## B₇N₆P (I-4m2), (001) in-plane biaxial strain of +2.25%, no out-of-plane cell relaxation
GGA-PBEsol results
theoretical band gap: 0.3 eV

## CsKSe (F-43m)
GW (G0W0 from PBE) results
theoretical band gap: 3.3 eV

## Sr₂SnTiO₆ (Fm-3m)
GGA-PBEsol results
theoretical band gap: 3.2 eV

## InAlSb2 (F-43m)
GGA-PBE results
theoretical band gap: 0.2 eV